Calculated properties

compound & case & method & remark & log10 of the forward rate constant in s⁻¹ (200 °C) & log10 of the forward rate constant in s⁻¹ (300 °C) & log10 of the forward rate constant in s⁻¹ (400 °C) \\
\hline
the reaction Co(tmeda)Cl2* → Co(CH3N(CH3)CH2CHN(CH3)CH3)Cl2* + H* on Si-terminated CoSi2(111) precovered with 8.1 H per nm² & 1.49 nm² cell, tmeda: tetramethylethylenediamine & harmonic transition-state theory on optB88-vdW//rev-vdW-DF2 & the same calculation in rev-vdW-DF2 missed its lab check on clean surfaces' barriers; an adsorbed state may be short-lived; it may split as it lands; the layer has a lower arrangement that the search missed; the barrier may be too low, as DFT didn't follow the whole path; may be too fast, as any rise to the separated fragments isn't counted & -5.2 & -1.8 & 0.7 \\
reaction HfCp(NH)Cl* → Hf(HCl)CpN* on Hf/N-terminated HfN(100) & - & harmonic transition-state theory on r²SCAN+rVV10//rev-vdW-DF2 & the same calculation in rev-vdW-DF2 missed its lab check on barriers; probably too high; no saddle, and the path may rise further; a reactant or product has no intact minimum & -25.9 & -18.9 & -13.9 \\